Computed values

Calculations on substitutional Mn on the C site in β-silicon carbide (charge +2, 3 unpaired electrons, Mn relaxed off the site, like an interstitial beside a vacancy, no free-carrier scattering, 1e20 defects/cm³) with r²SCAN + T-matrix and Boltzmann transport (remark: this method missed its lab check on dopants that give free carriers; the defect's scattering is probably a little low; leaves out scattering by the defect's spin or reorientation; may not be converged in the phonon mesh) yield a lattice thermal conductivity suppression (1 − κL/κL,0) at 300 K of 65 % and an increase in thermal resistivity at 300 K of 3.7 m K/kW.
With HSE06 (partly with r²SCAN force constants) + T-matrix and Boltzmann transport, we obtain for the H_N defect in zinc-blende boron nitride (charge -2, H relaxed off the site, like an interstitial beside a vacancy, no free-carrier scattering, 1e20 defects/cm³) (remark: the same calculation in r2SCAN missed its lab check on dopants that give free carriers; the defect's scattering is probably a little low; from a small supercell, whose images affect the defect strongly) a lattice thermal conductivity suppression (1 − κL/κL,0) at 300 K of 58 % and an increase in thermal resistivity at 300 K of 1.5 m K/kW.